Formula & System & Theory & Remark & Result \\
\hline
the reaction cyclo[CCCCHCHCH]* → CCHCHCHCC* on Mo(321) & - & harmonic transition-state theory on RPBE//rev-vdW-DF2 & the barrier may be too low, as DFT didn't follow the whole path & log10 of the forward rate coefficient in s⁻¹ at 200 °C 7.5; log10 of the forward rate coefficient in s⁻¹ at 300 °C 8.5; log10 of the forward rate coefficient in s⁻¹ at 400 °C 9.2; log10 k_r (s⁻¹) for the reverse reaction at 300 °C 0.6 \\
elementary step CH3C(C)(CH3)NH2* + * → CH3C(C)CH3* + NH2* on Rh(111) & - & harmonic transition-state theory on rev-vdW-DF2 & this method missed its lab check on barriers & log10 of the forward rate coefficient in s⁻¹ at 200 °C 4.6; log10 of the forward rate coefficient in s⁻¹ at 300 °C 6.4; log10 of the forward rate coefficient in s⁻¹ at 400 °C 7.7; base-10 logarithm of the per-site reverse rate constant in s⁻¹ at 300 °C and unit coverages 3.0 \\
reaction Mo((CH3)3CNH)(NH2)* → Mo((CH3)3CN)(NH2)* + H* on Mo/N-terminated β-Mo2N(001) & - & harmonic transition-state theory on RPBE//rev-vdW-DF2 & the program warned about an electronic state; the barrier may be too low, as DFT didn't follow the whole path & log10 of the forward rate coefficient in s⁻¹ at 200 °C 4.3; log10 of the forward rate coefficient in s⁻¹ at 300 °C 5.9; log10 of the forward rate coefficient in s⁻¹ at 400 °C 7.1; base-10 logarithm of the per-site reverse rate constant in s⁻¹ at 300 °C and unit coverages 0.4 \\
elementary step SiI2* + * → SiI* + I* on C54-TiSi2(111) with Si termination & - & harmonic transition-state theory on optB88-vdW//rev-vdW-DF2 & the same calculation in rev-vdW-DF2 missed its lab check on barriers & log10 of the forward rate coefficient in s⁻¹ at 200 °C 8.5; log10 of the forward rate coefficient in s⁻¹ at 300 °C 9.2; log10 of the forward rate coefficient in s⁻¹ at 400 °C 9.7; base-10 logarithm of the per-site reverse rate constant in s⁻¹ at 300 °C and unit coverages 8.8; log₁₀ of the surface reaction probability per collision from the gas phase at 300 °C 0.0 \\
the reaction CuI* + H* → Cu* + HI* on Cu(111) & - & harmonic transition-state theory on r2SCAN+rVV10//rev-vdW-DF2 & the same calculation in rev-vdW-DF2 missed its lab check on barriers; probably too high; no saddle, and the path may rise further & common logarithm of the rate constant of the forward reaction in s⁻¹ per site, at 200 °C and unit coverages -6.7; common logarithm of the rate constant of the forward reaction in s⁻¹ per site, at 300 °C and unit coverages -2.8; common logarithm of the rate constant of the forward reaction in s⁻¹ per site, at 400 °C and unit coverages -0.1 \\
*BHN(C(CH3)(NCH3))(CH3) → *Me-amd + *BH over Ru(10-15) & Me-amd: N,N'-dimethylacetamidinate & harmonic transition-state theory on optB88-vdW//rev-vdW-DF2 & the same calculation in rev-vdW-DF2 missed its lab check on barriers; a bond is so stretched that an adsorbate may be little more than its pieces; the barrier may be far too high, as the path may not begin at the reactant's lowest pose & log10 of the forward rate coefficient in s⁻¹ at 200 °C 6.4; log10 of the forward rate coefficient in s⁻¹ at 300 °C 7.5; log10 of the forward rate coefficient in s⁻¹ at 400 °C 8.2 \\
SiH4* → SiH3* + H* on Ir(111) precovered with 7.8 Si/nm² & 1.03 nm² cell & harmonic transition-state theory on rev-vdW-DF2 & this method missed its lab check on clean surfaces' barriers & log10 of the forward rate coefficient in s⁻¹ at 200 °C 8.1; log10 of the forward rate coefficient in s⁻¹ at 300 °C 8.7; log10 of the forward rate coefficient in s⁻¹ at 400 °C 9.1; base-10 logarithm of the per-site reverse rate constant in s⁻¹ at 300 °C and unit coverages 1.2; log₁₀ of the surface reaction probability per collision from the gas phase at 300 °C -3.3 \\
HI* + O* → OH* + I* on NiSi (111), mixed Ni–Si terminated surface & - & harmonic transition-state theory on RPBE//rev-vdW-DF2 & - & common logarithm of the rate constant of the forward reaction in s⁻¹ per site, at 200 °C and unit coverages 10.4; common logarithm of the rate constant of the forward reaction in s⁻¹ per site, at 300 °C and unit coverages 10.6; common logarithm of the rate constant of the forward reaction in s⁻¹ per site, at 400 °C and unit coverages 10.8; base-10 logarithm of the per-site reverse rate constant in s⁻¹ at 300 °C and unit coverages -2.0 \\
surface reaction CH2N(CH2)CHC* → CH2N(CH)CHC* + H* on the Ni-terminated δ-Ni2Si(100) surface (axes b < a < c) & - & harmonic transition-state theory on optB88-vdW//rev-vdW-DF2 & the same calculation in rev-vdW-DF2 missed its lab check on barriers & log10 of the forward rate coefficient in s⁻¹ at 200 °C 5.3; log10 of the forward rate coefficient in s⁻¹ at 300 °C 6.7; log10 of the forward rate coefficient in s⁻¹ at 400 °C 7.6; base-10 logarithm of the per-site reverse rate constant in s⁻¹ at 300 °C and unit coverages 10.6 \\
dissociation of adsorbed SiCl3F into SiCl3* and F* on Si-terminated NiSi2(111) & - & harmonic transition-state theory on rev-vdW-DF2 & this method missed its lab check on barriers; only an estimate, as no saddle converged & log10 of the forward rate coefficient in s⁻¹ at 200 °C 3.7; log10 of the forward rate coefficient in s⁻¹ at 300 °C 5.2; log10 of the forward rate coefficient in s⁻¹ at 400 °C 6.2; base-10 logarithm of the per-site reverse rate constant in s⁻¹ at 300 °C and unit coverages -1.8; log₁₀ of the surface reaction probability per collision from the gas phase at 300 °C -7.9 \\
the reaction CH3C(CH2)CH3* → CH3C(CH)CH3* + H* on Si-terminated hexagonal MoSi2(10-11) & - & harmonic transition-state theory on optB88-vdW//rev-vdW-DF2 & the same calculation in rev-vdW-DF2 missed its lab check on barriers & log10 of the forward rate coefficient in s⁻¹ at 200 °C 6.1; log10 of the forward rate coefficient in s⁻¹ at 300 °C 7.2; log10 of the forward rate coefficient in s⁻¹ at 400 °C 8.1; base-10 logarithm of the per-site reverse rate constant in s⁻¹ at 300 °C and unit coverages 7.5; log₁₀ of the surface reaction probability per collision from the gas phase at 300 °C -0.2 \\
CHNH_ad → CNH_ad + H_ad on the (010) facet of ScSi terminated by both Sc and Si (axis lengths c < a < b) & - & harmonic transition-state theory on RPBE//rev-vdW-DF2 & - & log10 of the forward rate coefficient in s⁻¹ at 200 °C 4.7; log10 of the forward rate coefficient in s⁻¹ at 300 °C 6.2; log10 of the forward rate coefficient in s⁻¹ at 400 °C 7.2; base-10 logarithm of the per-site reverse rate constant in s⁻¹ at 300 °C and unit coverages 5.0 \\
elementary step CH3N(C)CH2CNCH3* + * → CH3N(C)CH2CNCH2* + H* on Ni(111) & - & harmonic transition-state theory on RPBE//rev-vdW-DF2 & - & log10 of the forward rate coefficient in s⁻¹ at 200 °C 0.1; log10 of the forward rate coefficient in s⁻¹ at 300 °C 2.3; log10 of the forward rate coefficient in s⁻¹ at 400 °C 3.9; base-10 logarithm of the per-site reverse rate constant in s⁻¹ at 300 °C and unit coverages 7.0 \\
dissociation of adsorbed CH2NH2 into CHNH2* and H* on Si-terminated TaSi2(10-12) & - & harmonic transition-state theory on optB88-vdW//rev-vdW-DF2 & the same calculation in rev-vdW-DF2 missed its lab check on barriers & log10 of the forward rate coefficient in s⁻¹ at 200 °C 0.2; log10 of the forward rate coefficient in s⁻¹ at 300 °C 2.5; log10 of the forward rate coefficient in s⁻¹ at 400 °C 4.0 \\
TiSi(210) surface reaction CH2NH2* → CHNH2* + H* (Si-terminated slab, cell edges b < c < a) & - & harmonic transition-state theory on rev-vdW-DF2 & this method missed its lab check on barriers & log10 of the forward rate coefficient in s⁻¹ at 200 °C 6.2; log10 of the forward rate coefficient in s⁻¹ at 300 °C 7.5; log10 of the forward rate coefficient in s⁻¹ at 400 °C 8.3; base-10 logarithm of the per-site reverse rate constant in s⁻¹ at 300 °C and unit coverages 5.1 \\
dissociation of adsorbed COOH into adsorbed CO and OH on the Si-terminated CoSi2(111) surface & - & harmonic transition-state theory on optB88-vdW//rev-vdW-DF2 & the same calculation in rev-vdW-DF2 missed its lab check on barriers & log10 of the forward rate coefficient in s⁻¹ at 200 °C 6.2; log10 of the forward rate coefficient in s⁻¹ at 300 °C 7.5; log10 of the forward rate coefficient in s⁻¹ at 400 °C 8.4; base-10 logarithm of the per-site reverse rate constant in s⁻¹ at 300 °C and unit coverages -2.2 \\